DFT results

Task: estimate the r²SCAN result for SnS-type monolayer SnS (-2% uniaxial armchair strain, no in-plane Poisson relaxation, optimization started from the polar phase) (remark: not checked against measurements).
Answer: armchair lattice parameter aac 4.395 angstrom, zigzag-direction cell parameter 3.946 angstrom, vertical centre-to-centre distance between the highest and lowest atoms 2.96 angstrom, in-plane polar displacement of the cations along the armchair (AC) direction 0.462 angstrom, in-plane 2D polarization 364 pC/m and metal-ion effective charge averaged over its polar off-centering 4.3 e